DFT results

r2SCAN+rVV10 run on CO on fluorinated β-phase Ga₂O₃(010) with terminal and bridging F densities of 2.9 and 8.7 nm⁻², molecular adsorbate, areal density 0.73 nm⁻² (remark: the surface is metastable, as it has a lower form) finished: d_min(C_ads-Ga_surf) = 2.16 Å, largest change in C-O bond length on adsorption = -0.009 Å